First-principles data

Within RPBE//rev-vdW-DF2, the dissociation step *Rh(CH<sub>3</sub>)(PF<sub>3</sub>)<sub>2</sub> → *Rh(PF<sub>3</sub>)<sub>2</sub> + *CH<sub>3</sub> on the (100) facet of Rh (remark: this method puts whole depositions too far uphill; a bond is so stretched that an adsorbate may be little more than its pieces; a ligand is bound by another atom than usual) is found to have a reaction energy E<sub>rxn</sub>, non-interacting separate adsorbates of 0.15 eV.
Within r2SCAN+rVV10, the reaction Si-O + HCl → Si-Cl + H-O of one molecule with one Si-O bond in Zn<sub>2</sub>SiO<sub>4</sub> glass (average of 3 typical bonds) (remark: this method missed its lab check on reaction energies; a learned potential made the glass; the search is unsure in glasses with a metal; many such bonds gave no path; at some sites the attacked bond doesn't fully break; at some sites it includes a lasting rearrangement of the glass) is found to have an energy of reaction from the separated gas molecule and glass, negative when energetically favored of 1.54 eV.
Within r2SCAN+rVV10, the ligand transfer F* + SiH4 → H* + SiH3F, which hands H to a top Li atom (originally bonded to 5 F) on LiF(100) (surface unit cell of 1.18 nm²) (remark: not checked against measurements; the product has a lower form) is found to have a reaction energy from the separated reactants to the separated products of 3.50 eV.
CCCH<sub>2</sub>CH<sub>2</sub>CHO(ads) → CCCH<sub>2</sub>CH<sub>2</sub>CO(ads) + H(ads) on the Ir(100) surface was studied in r2SCAN+rVV10//rev-vdW-DF2 (remark: not checked against measurements), where its reaction energy E<sub>rxn</sub>, non-interacting separate adsorbates equals -0.82 eV.
Within rev-vdW-DF2, the reaction Si2H6* → 2 SiH3* on Ni/Si-terminated NiSi(111) precovered with 6.9 Cl per nm² (1.16 nm² surface supercell) (remark: not checked against measurements) is found to have a reaction energy E<sub>rxn</sub>, non-interacting separate adsorbates of -0.57 eV.
N<sub>2</sub>O* → NO* + N* on Ru(0001) precovered with 9.8 O/nm² (1.02 nm² surface supercell) was studied in RPBE//rev-vdW-DF2 (remark: not checked against measurements), where its reaction energy E<sub>rxn</sub>, non-interacting separate adsorbates equals -0.65 eV.
Within optB88-vdW//rev-vdW-DF2, the reaction Ru(CH2C(CH)CH2)* → Ru* + CH2C(CH)CH2* on Al/Ru-terminated RuAl(110) (remark: this method puts whole depositions too far uphill) is found to have a reaction energy E<sub>rxn</sub>, non-interacting separate adsorbates of 0.56 eV.
Within rev-vdW-DF2 on r2SCAN+rVV10 geometries, the reaction Te-O + HF → Te-F + H-O of one molecule with one Te-O bond in TeO<sub>2</sub> glass (at one 1.84 Å bond picked for a low transition state and for a low product, with the attacked Te bonded to 3 O, and the leaving O to 1 Te) (remark: the same calculation in r2SCAN+rVV10 missed its lab check on reaction energies; a learned potential made the glass; the molecule splits at another bond first; the attacked bond doesn't fully break) is found to have an energy of reaction from the separated gas molecule and glass, negative when energetically favored of -0.95 eV.
Within RPBE//r2SCAN+rVV10, the etch step F2(g) → F (on the site's neighbour Si) + F (on the site's neighbour Si), with the surface's Si-Si and Si-Si parted (the first reaction of F2 near the C-Si back bond of (*Si)2(*SiH)CH; C in place of the reacting Si atom) on Si(100)-(2×1), with one H on each dimer atom (1.18 nm² cell) (remark: not checked against measurements) is found to have a reaction energy from separated reactants to product of -4.78 eV.
Within optB88-vdW//rev-vdW-DF2, the reaction Al(CH3)* → Al* + CH3* on Al/Ir-terminated IrAl(110) precovered with 9.8 Al per nm² (1.02 nm² surface supercell) (remark: this method puts whole depositions too far uphill; an adsorbed state may be short-lived; the search may have missed a lower arrangement of the layer) is found to have a reaction energy E<sub>rxn</sub>, non-interacting separate adsorbates of -0.24 eV.
Within optB88-vdW//rev-vdW-DF2, the reaction CHNH* → HCN* + H* on Al-terminated Ni2Al3(10-11) (remark: not checked against measurements) is found to have a reaction energy E<sub>rxn</sub>, non-interacting separate adsorbates of 0.10 eV.
Al(CH<sub>2</sub>CHCH<sub>2</sub>)(C<sub>2</sub>H<sub>5</sub>)<sub>2</sub>* dissociation to Al(C<sub>2</sub>H<sub>5</sub>)<sub>2</sub>* + CH<sub>2</sub>CHCH<sub>2</sub>* on NiAl(100)-Al was studied in rev-vdW-DF2 (remark: this method puts whole depositions too far uphill), where its reaction energy E<sub>rxn</sub>, non-interacting separate adsorbates equals -0.63 eV.
Within r2SCAN+rVV10, the reaction O-SiH(NMe2)(OH)* + H2O → O-SiH(OH)2* + HNMe2 (co-reactant's ligand exchange; following O-H* + SiH(NMe2)3 → O-SiH(NMe2)2* + HNMe2 and then O-SiH(NMe2)2* + H2O → O-SiH(NMe2)(OH)* + HNMe2; the grafted Si is bonded to one O of the surface) on α-cristobalite SiO2(101) with 4.9 single silanols per nm² (1.63 nm² cell) (remark: not checked against measurements; the by-product is still bonded) is found to have a reaction energy ΔE from non-interacting reactants to adsorbed products, desorption not included of -0.31 eV and a ΔE<sub>des</sub> (gaseous product) of 0.33 eV.
Within rev-vdW-DF2, chlorine transfer to the surface (MoCl<sub>5</sub>* → MoCl<sub>4</sub>* + Cl*) on Si-terminated Mo<sub>3</sub>Si(110) with an initial Si adatom density of 8.9 nm⁻² (1.35 nm² surface supercell) (remark: this method puts whole depositions too far uphill; it may split as it lands) is found to have a reaction energy E<sub>rxn</sub>, non-interacting separate adsorbates of -0.53 eV.
The reaction Si2H6(g) → SiH3* + SiH3* (dissociative adsorption) at the two atoms of one dimer (bare As and bare As) on clean AlAs(001) c(4×4)β (the dimer sits at the centre of its block, 1.28 nm² lateral cell) was studied in rev-vdW-DF2//r2SCAN+rVV10 (remark: not checked against measurements; other bonds change too), where its reaction energy relative to the separated reactants equals 0.56 eV.
Within rev-vdW-DF2//r2SCAN+rVV10, the reaction OH* + EtOH → OEt* + H2O (surface group's replacement) on wurtzite-phase ZnO(0001) ALD starting surface with 5.6 bridging hydroxyls (OH) per nm² (surface cell area 1.08 nm²) (remark: not checked against measurements; the polar slab has an unscreened field) is found to have an E<sub>rxn</sub> at the most stable site found (separated products vs. separated reactants) of -0.19 eV.